First-principles data

Q: What does AM05 give for LaAuSb₂ in #129?
A: The C11 is 122 GPa, the C12 is 52.2 GPa, the C13 is 55.5 GPa, the C33 is 90.2 GPa and the C66 is 47.5 GPa.

Q: What does r2SCAN+SOC give for Ti₅Fe₄Au in #123?
A: The anisotropy constant K is 0.47 MJ/m³ and the E_MAE is 0.10 meV per magnetic atom.

Task: estimate the r²SCAN result for La2CuAu in Pmc21.
Answer: zz component of the Au electric-field-gradient tensor in its principal axis system -25.3 ×10²¹ V/m² and ηQ(Au) 0.44

Task: estimate the r2SCAN+SOC result for CrRu6Ga5 in Immm.
Answer: anisotropy constant K 0.10 MJ/m³ and E_MAE 0.11 meV per magnetic atom

Q: What does r2SCAN+rVV10 with HSE06 band edges give for the rhodium ditelluride–monolayer bismuth selenide interface (remark: this method failed a lab check: a barrier's change between two contacts, against spectra)?
A: The ΦBn is -0.535 eV.

Task: estimate the r²SCAN result for scheelite-type NaTcO₄ in #88 (calculated at 300 K).
Answer: anharmonic phonon line width in % of frequency (heat-capacity-weighted average) 5.6

Q: What does HSE give for the P 2p3/2 photoelectron line of rock-salt LaP in #225?
A: The electron binding energy with the Fermi level taken as zero is 126.76 eV.

Task: estimate the DD-RSH-CAM result for nitrogen replacing sulfur (N_S) in Cu₂Al₂TeS₃ in #5 (at (0, 0.77, 0.5) on the 2b Wyckoff position).
Answer: (0/-) level relative to the valence band maximum 1.04 eV and (0/-) level's depth below the conduction band minimum 1.89 eV

Q: What does r2SCAN+U+rVV10 give for PbFeBrCl4 in P-1?
A: The effective hole mass 15° away from the [11−1] direction is 1.9 m₀, the effective hole mass 8° away from the [111] direction is 4.7 m₀ and the effective hole mass 7° away from the [1−10] direction is 7.2 m₀.

Task: estimate the r2SCAN+rVV10 result for niobium arsenide (001) grown on copper tantalum selenide (100) (remark: this method failed a lab check: work of separation).
Answer: ideal work of separation (W_sep) 0.31 J/m^2

Task: estimate the HSE result for a Tm-for-K substitution in K3NbSe4 in Pnma (Wyckoff position 8d at (0.06, 0.55, 0.29)) (remark: further charges may be stable; 4f levels left out).
Answer: (+/0) level relative to the valence band maximum 1.95 eV and (+/0) level's depth below the conduction band minimum 0.71 eV

Task: estimate the r²SCAN result for PtAuIn₂ in #164.
Answer: zz component of the Pt electric-field-gradient tensor in its principal axis system -25.6 ×10²¹ V/m², ηQ(Pt) 0.00, zz component of the Au electric-field-gradient tensor in its principal axis system -38.8 ×10²¹ V/m², ηQ(Au) 0.00, magnitude of e²qQ/h at the Au site 513 MHz and maximum gold nuclear quadrupole resonance (NQR) frequency 256 MHz

Q: What does r²SCAN give for an a-AlO₁.₀₉N₀.₂₇/monolayer tungsten diselenide stack (remark: a learned potential made the glass; this method failed its lab check)?
A: The insulator density is 2.942 g/cm³ and the insulator ε∞ is 2.980.

Q: What does r²SCAN give for CsCaP₃O₉ in #62 (calculated at 300 K)?
A: The four-phonon share of heat-carrying phonon scattering in per cent is 7 and the tunnelling contribution as a percentage of thermal conductivity is 34.

Task: estimate the r2SCAN with HSE06 band edges result for a niobium monovacancy (V_Nb) in double perovskite Sr₂DyNbO₆ (growth conditions most conducive to defect formation).
Answer: formation energy at the VBM for charge state +2 3.94 eV, formation energy at the VBM for charge state +1 5.60 eV, formation energy at the VBM for charge state 0 7.31 eV and formation energy at the VBM for charge state -1 9.28 eV

Q: What does r2SCAN+rVV10 with HSE06 band edges give for a bilayer with bismuth telluride on top of phosphorene?
A: The conduction band lineup (Bi₂Te₃ measured from phosphorene) is -1.311 eV.

Q: What does r2SCAN with HSE06 band edges give for aluminum replacing hafnium (Al_Hf) in SrCa₃Hf₄O₁₂ in #6 (2c site (0.99, 0.25, 0.46), most favorable growth conditions for this defect)?
A: The formation energy (EF = Eg/2) is 0.05 eV.

Task: estimate the HSE06+SOC result for holes in beta-Zr₂N₂S.
Answer: maximum PF/τ at 900 K 13 ×10¹⁰ W/(m K² s)

Q: What does r²SCAN give for Y₄MgAuZn₂ in #166?
A: The magnitude of e²qQ/h at the Au site is 179 MHz and the maximum gold nuclear quadrupole resonance (NQR) frequency is 89.4 MHz.

Q: What does r²SCAN give for BaPt₂GeSb in #11?
A: The universal anisotropic index is 8.1.

Q: What does r²SCAN give for Ba₂NiO₄ in #139?
A: The magnetic ordering (Curie) temperature is 354 K.

Q: What does r²SCAN give for the 189Os Mössbauer resonance in BiOsSe in #14?
A: The Os Mössbauer quadrupole coupling constant e²qQ is -6.86 mm/s, the zz component of the Os electric-field-gradient tensor in its principal axis system is -9.64 ×10²¹ V/m² and the ηQ(Os) is 0.31.

Task: estimate the HSE06+SOC result for Li₃Zn₂Sn₄ in #194.
Answer: intrinsic Seebeck coefficient at 300 K 6 μV/K

Task: estimate the r2SCAN+SOC result for holes in Ca5(PO4)3F in P63/m (remark: The holes are so heavy that they may hop rather than move in bands, which the calculation assumes).
Answer: maximum PF/τ at 300 K 5.1 ×10¹⁰ W/(m K² s), maximum PF/τ at 600 K 7.1 ×10¹⁰ W/(m K² s) and maximum PF/τ at 900 K 7.7 ×10¹⁰ W/(m K² s)